First-principles data

Within r²SCAN, the Hf-V-Bi compound HfVBi (I4/mmm, no. 139) (remark: doubtful: the cell and its end members may not have kept one structure) is found to have an energy of mixing from V2Bi and Hf2Bi in the I4/mmm structure of -75.14 meV/atom.

A sheet of HfSn2S3Se3 (R3, no. 146) (3-layer stack) was studied in HSEsol, where its theoretical smallest direct gap equals 1.335 eV.

Within HISS, the Y-Cu-Zn compound Y3Cu4Zn2 (C2/m, no. 12) is found to have a theoretical band gap of 0.00 eV.

Within SevenNet-l3i5 (machine-learned potential), the (11-20) surface of ScCrAs2 (R-3m) (3.8 Å film) is found to have a surface energy of 0.86 J/m2.

The (11-20) surface of RbBrF2 (R-3m) (6.8 Å film) was studied in HSE06, where its theoretical smallest direct gap equals 4.641 eV.

Within HSE06, the zirconium platinum silicide Zr4PtSi (P4/mcc, no. 124) is found to have a density of states within about 0.4 eV of the Fermi level of 0.760 states/eV per atom.

the V-Rh-Pt compound V3Rh2Pt (P4/mmm, no. 123) was studied in LDA, where its theoretical band gap equals 0.00 eV.

Within PET-OMat-S (machine-learned potential), the barium bismuth sulfide Ba3Bi2S8 (P-3m1, no. 164) is found to have a volume of 31.0 Å³/atom.

Within MACE-MPA-0 (machine-learned potential), A15 Zr3Au is found to have a formation energy of -0.35 eV/atom.

Within r²SCAN, the zirconium niobium oxide ZrNbO4 (C2/m, no. 12) is found to have a theoretical widest gap near the Fermi level of 2.593 eV and a theoretical gap between filled and empty levels of 0.302 eV.

Within PBEsol+D3(BJ), SrSnO3 (P21/m) is found to have a theoretical widest gap near the Fermi level of 2.327 eV and a theoretical gap between filled and empty levels of 2.327 eV. When SrSnO3 (Pnma) is measured, the band gap is 4.16 eV.

A neutral C interstitial defect in Zn3GeSb4 (I-42m, no. 121) (32-atom host supercell) was studied in r²SCAN+SOC, where its density of states within about 0.4 eV of the Fermi level equals 0.315 states/eV per atom.

Within PBEsol, a neutral Si monovacancy in Ge5Si2C (Cmm2, no. 35) (32-atom host supercell) is found to have a density of states within about 0.4 eV of the Fermi level of 0.275 states/eV per atom.

Within PBEsol, Na at the Ti position (12-fold site) in titanium telluride Ti5Te4 (I4/m, no. 87) (1 of 15 replaced) is found to have a density of states within about 0.4 eV of the Fermi level of 0.825 states/eV per atom.

Within HSE06, RuB2 (Pmmn) is found to have a density of states within about 0.2 eV of the Fermi level of 0.113 states/eV per atom.

Ge substituting for Sb (site 2 of 3) in La2MnPd3Sb4 (C222) (1 in 12) was studied in PBEsol (remark: not the ground state), where its density of states within about 0.4 eV of the Fermi level equals 0.545 states/eV per atom, its spin polarisation near the Fermi level equals -28.49 %, its net spin moment of the cell equals 11.31 μB and its largest spin moment on one atom equals 3.560 μB.